Calculated properties

| Formula | Symmetry | Case | Method | Energy of cleavage [J/m^2] |
|---|---|---|---|---|
| 1T-FeCl2 | P-3m1 | sheet, 2 layers | rev-vdW-DF2 | 0.25 |
| Hf4S12SnTi | P-1 | ultrathin sheet, thickness of 2 layers | MACE-MPA-0+D3(BJ) (machine-learned potential) | 0.40 |
| S4Se2Sn3 | C2/m | ultrathin sheet, 1L | PBE+D3(BJ) | 0.32 |
| CdCl2-type Cl2Mg | - | ultrathin sheet, thickness of 2 layers | PBE+D3 | 0.19 |
| S3SeSn2 | C2/m | ultrathin sheet, 1L | DFT (LDA) | 0.21 |
| STeW | Cm | ultrathin sheet, 1L | MACE-MPA-0+D3(BJ) (machine-learned potential) | 0.56 |
| Hf2S6Zr | C2/m | ultrathin sheet, thickness of 2 layers | PBE+D3(BJ) | 0.41 |
| AsBrPt | P3m1 | ultrathin sheet, thickness of 2 layers | PBE+D3(BJ) | 0.47 |
| HgPSe3 | C2/c | sheet, 2 layers | r2SCAN+D3(BJ) | 0.31 |
| BiInSb2Te6 | Cm | ultrathin sheet, 1L | PBE+D3(BJ) | 0.46 |
| Se4SnTi | P2/m | ultrathin sheet, thickness of 2 layers | PBE+D3(BJ) | 0.44 |
| Sb2SeTe2 | R3m | ultrathin sheet, thickness of 2 layers | PBE+D3(BJ) | 0.50 |